Computed values

At the DFT-PBEsol level, Na₂Mg₅Sn₃ [I4/mmm] shows a volume per atom of 25 Å3/atom.